Simulation summary

## tetragonal Ti3VIn2 (space group P4/mmm, #123), at 10 GPa
HISS+SOC results
density of states within about 0.2 eV of the Fermi level: 0.303 states/eV per atom

## trigonal SrCaAu2Ga2 (space group P-3m1, #164), -1.5% uniaxial strain along [1-100]
DFT-PBEsol results
density of states within about 0.2 eV of the Fermi level: 0.552 states/eV per atom
energy relative to the unstrained cell: 2.005 meV/atom
uniaxial stress, positive in tension: -1.656 GPa

## trigonal GaAl3N2As2 (space group P3m1, #156)
MS1 results
density of states within about 0.2 eV of the Fermi level: 0.072 states/eV per atom

## hexagonal SrZnAg (space group P-6m2, #187), on the lattice of SrAuAg
rSCAN results
density of states within about 0.2 eV of the Fermi level: 0.609 states/eV per atom

## cubic Rh2CuAl (space group Fm-3m, #225)
DFT-HSE06 results
density of states within about 0.2 eV of the Fermi level: 0.477 states/eV per atom
mean Fermi velocity: 7.076 10⁵ m/s

## tetragonal LuSc2InN (space group P4/mmm, #123)
r²SCAN+D3(BJ)-ATM results
density of states within about 0.2 eV of the Fermi level: 0.446 states/eV per atom

## YAu2Al (space group Fm-3m), on the lattice of ZrAu2Al
MS-PBEl results
density of states within about 0.2 eV of the Fermi level: 0.391 states/eV per atom
mean Fermi velocity: 8.312 10⁵ m/s

## trigonal CoBi2O6 (space group P-31m, #162)
DFT-PBEsol results
remark: doubtful: two programs disagree under PBEsol
density of states within about 0.2 eV of the Fermi level: 0.518 states/eV per atom
largest spin moment on one atom: 2.171 μB

## tetragonal ordered Ba0.5Sr0.5Cu (space group P4/mmm, #123), on the lattice of BaSrZn2
DFT-PBEsol results
density of states within about 0.2 eV of the Fermi level: 0.849 states/eV per atom
mean Fermi velocity: 4.215 10⁵ m/s
Drude plasma energy (mean over directions): 4.104 eV
Drude plasma energy (in the basal plane): 3.976 eV
Drude plasma energy (along c): 4.348 eV
resistivity times mean free path, ρλ (mean over directions): 15.20 10⁻¹⁶ Ω m²

## tetragonal HfTi2Au (space group P4/mmm, #123), on the lattice of HfZr2Au
HISS results
density of states within about 0.2 eV of the Fermi level: 0.450 states/eV per atom
mean Fermi velocity: 3.115 10⁵ m/s

## orthorhombic TaW3Ru2 (space group Cmmm, #65)
DFT-PBEsol results
density of states within about 0.2 eV of the Fermi level: 1.055 states/eV per atom
Drude plasma energy (mean over directions): 5.914 eV
resistivity times mean free path, ρλ (mean over directions): 6.918 10⁻¹⁶ Ω m²

## hexagonal Hf2ZnN (space group P63/mmc, #194)
AM05 results
density of states within about 0.2 eV of the Fermi level: 0.385 states/eV per atom